| Crystal | Space group | Theory | Result | experiment |
|---|---|---|---|---|
| BCTh | C2/m, no. 12 | r2SCAN | compression modulus 134 GPa | - |
| scheelite-type BiF4Li | - | r2SCAN | ΔEf -2.81 eV per atom | - |
| Tl2BrCl | R-3m | r²SCAN+rVV10 | net magnetization 0.00 μB per atom | - |
| monoclinic lanthanum tantalate | - | r2SCAN | calculated smallest direct band-gap energy Eg,dir 4.08 eV | - |
| FeLa2N6Re | Fm-3m, no. 225 | r2SCAN | volume 11.7 Å^3/atom | - |
| NpSe3 | P21/m | r2SCAN | mass per unit volume 6.95 g cm⁻³; ΔE vs. competing phases -20 meV per atom; atomisation energy per atom 4.27 eV per atom; N(EF) 0.10 per eV per atom | - |
| EuGe2Sr | Amm2, no. 38 | r2SCAN | ΔEf -0.75 eV per atom | - |
| Cu2GdSi2 | I4/mmm, no. 139 | r²SCAN+rVV10 | ΔEf -0.63 eV per atom | - |
| CMoN4Ta4 | Amm2, no. 38 | r²SCAN+rVV10 | atomisation energy per atom 7.77 eV per atom; N(EF) 0.10 per eV per atom | - |
| Li2LuO4Sc | P21/m, no. 11 | r2SCAN | net magnetization 0.00 μB per atom | - |
| Al11La3 | Immm, no. 71 | PBE | net magnetization 0.00 μB per atom | - |
| titanium trichloride | P63/mcm, no. 193 | PBE | mass per unit volume 2.04 g cm⁻³; ΔE vs. competing phases -51 meV per atom; atomisation energy per atom 4.07 eV per atom | TiCl3 (phase not stated): density 2.66 g/cm³ (298 K), cohesive energy 3.93 eV per atom (heats of formation) |